[PET-OMat-S (machine-learned potential)] Sr2FeTaO6 in P4/mmm, +3% biaxial strain in the (001) plane: E(ε) − E(0) = 23.11 meV atom⁻¹, direction-averaged in-plane stress σ_ip (positive for tension) = 8.956 GPa
[PET-OMat-S (machine-learned potential)] BaGe₃Te₄ in Pm, +1.5% (100) biaxial strain, out-of-plane dimension fixed: E(ε) − E(0) = 2.935 meV atom⁻¹, direction-averaged in-plane stress σ_ip (positive for tension) = 0.935 GPa
[PBEsol] Cs₃RhF₆ in C2/m, +1% [010] uniaxial strain: E(ε) − E(0) = 0.028 meV atom⁻¹, axial stress under uniaxial loading (tensile positive) = 0.207 GPa
[SevenNet-l3i5 (machine-learned potential)] monteponite (CdO), (001)-plane biaxial strain: +0.8%: E(ε) − E(0) = 0.872 meV atom⁻¹, direction-averaged in-plane stress σ_ip (positive for tension) = 1.248 GPa
[r2SCAN] TaNbO₅ in Cm, sheared by +3% between the [001] and [010] axes (remark: doubtful: it relaxed to a cell whose proportions differ from the given one's by over 8%): E(ε) − E(0) = 1.045 meV atom⁻¹, shearing stress = 0.630 GPa
[EAM (force field)] Ni₁₂AlAgCu₂ in P1̄, (010)-plane biaxial strain: +3%: E(ε) − E(0) = 10.09 meV atom⁻¹, direction-averaged in-plane stress σ_ip (positive for tension) = 4.003 GPa
[SevenNet-l3i5 (machine-learned potential)] Nb₁₂InAl₃ in Pmmm, +0.75% [010] uniaxial strain: E(ε) − E(0) = 0.489 meV atom⁻¹, axial stress under uniaxial loading (tensile positive) = 1.159 GPa
[PET-MAD-S 1.6+D3(BJ) (machine-learned potential)] ScOI in C2/m, (100)-plane biaxial strain: -1%: E(ε) − E(0) = 2.272 meV atom⁻¹, direction-averaged in-plane stress σ_ip (positive for tension) = -1.651 GPa
[LDA] Pb₂CdS₃ in I4/mmm, (110)-plane biaxial strain: +0.5%: E(ε) − E(0) = 0.588 meV atom⁻¹, direction-averaged in-plane stress σ_ip (positive for tension) = 0.807 GPa
[r2SCAN] CaTiIrAl in P4/nmm, (110)-plane biaxial strain: -1.5%: E(ε) − E(0) = 5.218 meV atom⁻¹, direction-averaged in-plane stress σ_ip (positive for tension) = -3.085 GPa
[GFN1-xTB (tight binding)] TaNb₁₀ in C2/m, (001)-plane biaxial strain: +1.5%: E(ε) − E(0) = 4.464 meV atom⁻¹, direction-averaged in-plane stress σ_ip (positive for tension) = 2.079 GPa
[MACE-MPA-0 (machine-learned potential)] Nb₄WCr₃N₄ in Amm2, +0.5% [100] uniaxial strain: E(ε) − E(0) = 0.267 meV atom⁻¹, axial stress under uniaxial loading (tensile positive) = 1.494 GPa
[PET-OMat-S (machine-learned potential)] IrNi₃Ge₂Si₂ in Pm, -1.2% [001] uniaxial strain: E(ε) − E(0) = 0.724 meV atom⁻¹, axial stress under uniaxial loading (tensile positive) = -1.405 GPa
[PET-MAD-S 1.6 (machine-learned potential)] Ga in R3̄m, (0001)-plane biaxial strain: -2.25%: E(ε) − E(0) = 8.002 meV atom⁻¹, direction-averaged in-plane stress σ_ip (positive for tension) = -2.775 GPa
[PET-OMat-S (machine-learned potential)] Co5Pd4Ni in P3m1, +1% uniaxial strain along [1-100]: E(ε) − E(0) = 0.777 meV atom⁻¹, axial stress under uniaxial loading (tensile positive) = 1.949 GPa
[EAM (force field)] Ta₂W₅ in C2/m, +3% (001) biaxial strain, out-of-plane dimension fixed: E(ε) − E(0) = 52.29 meV atom⁻¹, direction-averaged in-plane stress σ_ip (positive for tension) = 15.79 GPa